First-principles data

At the r2SCAN meta-GGA level, Cd1 Te4 Zn3 (space group P3m1, No. 156) ((0001)-plane biaxial strain: +2.4%) shows a m_h* (harmonic average over directions) of 0.269 m0.